Simulation summary

MnCrP2O8 [P21/m, #11] | r2SCAN+U | magnetization M 0.00 μ_B/atom
FeKCl3 [Pnma, #62] | r2SCAN+U | magnetization M 0.00 μ_B/atom
Ni2CaTeO6 [R3, #146] | r2SCAN+U | magnetization M 0.00 μ_B/atom
Ruddlesden-Popper Fe2La2BaO7 | r2SCAN+U | magnetization M 0.00 μ_B/atom
Gd2Si2O7 [C2/m] | DFT (r2SCAN) | magnetization M 0.00 μ_B/atom
MnMgO4 [C2221, #20] | r2SCAN+U | magnetization M 0.17 μ_B/atom
CrBiCa2O6 [Cmc21, #36] | r2SCAN+U | magnetization M 0.10 μ_B/atom
AgCrP2S6 [P2/c] | r2SCAN+rVV10 | magnetization M 0.00 μ_B/atom
FeZrP [Pnma, #62] | DFT (r2SCAN) | magnetization M 0.00 μ_B/atom
MnCuAg2O4 [P2/m, #10] | r2SCAN+U | magnetization M 0.00 μ_B/atom
Sr2Co(BO3)2 [C2/m] | r2SCAN+U | magnetization M 0.00 μ_B/atom
MnH2P2O7 [C2/c, #15] | r2SCAN+U | magnetization M 0.00 μ_B/atom
Mg31CuO32 [Pm-3m, #221] | DFT (r2SCAN) | magnetization M 0.02 μ_B/atom
pyrochroite MnO2H2 [P-3m1, #164] | r2SCAN+U+rVV10 | magnetization M 0.00 μ_B/atom
In2Ca6O [Fm-3m, #225] | DFT (r2SCAN) | magnetization M 0.20 μ_B/atom
VO(SeO3) [P21/c] | r2SCAN+U | magnetization M 0.17 μ_B/atom
Ca2MgFeC4O12 [P-1, #2] | r2SCAN+U | magnetization M 0.20 μ_B/atom
FeSnB2O6 [P-1, #2] | r2SCAN+U | magnetization M 0.00 μ_B/atom
CrAuSe4 [P2/m, #10] | DFT (r2SCAN) | magnetization M 0.00 μ_B/atom
black dioptase (CuSiO3) | DFT (r2SCAN) | magnetization M 0.00 μ_B/atom
perovskite WNaO3 | r2SCAN+U | magnetization M 0.00 μ_B/atom
YCu2O4 [C2/c] | DFT (r2SCAN) | magnetization M 0.00 μ_B/atom
CuCo(PO4)2 [P21/m] | r2SCAN+U | magnetization M 0.00 μ_B/atom
CoSr2LiN2 [P42/mnm, #136] | DFT (r2SCAN) | magnetization M 0.33 μ_B/atom